rev-vdW-DF2 predicts that Co substituting for Cr in FeCr2S4 (I41/amd) (1 in 8) (remark: doubtful: it includes the strain energy of another functional's geometry) has a ΔE_sub of 0.76 eV. GGA-PBE gives O substituting for N (site 2 of 4) in alpha-Si3N4 (P31c) (1 in 16) (remark: doubtful: it includes the strain energy of another functional's geometry) a ΔE_sub of 1.49 eV. r2SCAN meta-GGA predicts that the Pt_Cu defect in tetragonal ScCu2 (I4/mmm) (substituted fraction x = 1/18) (remark: doubtful: it includes the strain energy of another functional's geometry) has a ΔE_sub of -1.75 eV. SevenNet-l3i5 (machine-learned potential) gives the P_Si defect in cubic Ta2Si (Fm-3m) (substituted fraction x = 1/8) a ΔE_sub of -1.14 eV. r2SCAN meta-GGA gives the S_N defect in tetragonal Zr2N (P42/mnm) (substituted fraction x = 1/8) (remark: doubtful) a ΔE_sub of 1.17 eV. GGA-PBEsol gives the O_N defect (5-fold site) in tetragonal Ta4N5 (I4/m) (substituted fraction x = 1/20) a ΔE_sub of -1.30 eV. GGA-PBE predicts that Mn substituting for Ti in Ti2CN (R-3m) (1 in 14) has a ΔE_sub of 3.01 eV. GGA-PBEsol predicts that the Si_Ga defect in tetragonal CuGaSe2 (P-4m2) (substituted fraction x = 1/8) has a ΔE_sub of 1.52 eV. MACE-MPA-0 (machine-learned potential) predicts that the Zr_Nb defect (site 1 of 2) in tetragonal Nb3Sb (P42/mmc) ((001)-oriented, in-plane biaxial strain of -2.4%, 1 of 24 sites doped) has a ΔE_sub of 0.13 eV. r2SCAN meta-GGA gives the Zn_Co defect in orthorhombic TiMoCo (Ima2) (substituted fraction x = 1/8) (remark: doubtful: it includes the strain energy of another functional's geometry) a ΔE_sub of 0.60 eV. r2SCAN meta-GGA gives the Ge_As defect (site 6 of 6) in trigonal In3Ga2AlAs6 (P3m1) (substituted fraction x = 1/18) (remark: doubtful: it includes the strain energy of another functional's geometry) a ΔE_sub of 1.72 eV. SevenNet-0 (machine-learned potential) gives Y substituting for Sc in rock-salt ScP (Fm-3m) (1 in 16) a ΔE_sub of -0.07 eV. rSCAN gives the Sn_Ga defect in rhombohedral GaBAs2 (R3m) (substituted fraction x = 1/7) (remark: doubtful: it includes the strain energy of another functional's geometry) a ΔE_sub of 2.16 eV. GGA-PBEsol predicts that Bi substituting for Te (next to 1 Ti and 2 V) in a sheet of TiVTe4 (1 in 24) (remark: doubtful) has a ΔE_sub of 0.98 eV. DFT-LDA gives the Cl_S defect in B1 PbS (substituted fraction x = 1/16) a ΔE_sub of -0.27 eV. r2SCAN+rVV10 predicts that the Hg_Al defect in rhombohedral BiAlO3 (R3c) (substituted fraction x = 1/8) (remark: doubtful: it includes the strain energy of another functional's geometry) has a ΔE_sub of 10.15 eV. DFT-LDA predicts that Te substituting for S (site 2 of 4) in InGa3S4 (P3m1) (1 in 16) (remark: doubtful: it includes the strain energy of another functional's geometry) has a ΔE_sub of 1.03 eV. r2SCAN meta-GGA gives the Nb_Ti defect in tetragonal TiAu2 (I4/mmm) (substituted fraction x = 1/9) (remark: doubtful: it includes the strain energy of another functional's geometry) a ΔE_sub of 1.21 eV. PET-OMat-S (machine-learned potential) gives the Li_Ta defect (next to 4 Nb and 4 Ta) in cubic Ta3Nb (Fm-3m) (substituted fraction x = 1/24) a ΔE_sub of 1.39 eV. PET-OMAD-S (machine-learned potential) gives the P_Sb defect in orthorhombic Ga2AlAs2Sb (Pmn21) (substituted fraction x = 1/4) a ΔE_sub of -0.55 eV. r2SCAN meta-GGA predicts that the Al_Si defect (site 2 of 3) in trigonal TaSiC2 (P3m1) (substituted fraction x = 1/12) has a ΔE_sub of 0.45 eV. rVV10 predicts that the As_S defect (site 5 of 6) in monoclinic NbSnS3Se (Cm) (substituted fraction x = 1/18) has a ΔE_sub of 1.88 eV. r2SCAN meta-GGA predicts that the Sb_Sn defect in rhombohedral MoSn3S8 (R-3m) (substituted fraction x = 1/6) has a ΔE_sub of 0.30 eV. PET-OMAD-S (machine-learned potential) gives the Zn_Sc defect in face-centered cubic Sc (substituted fraction x = 1/27) a ΔE_sub of -0.24 eV.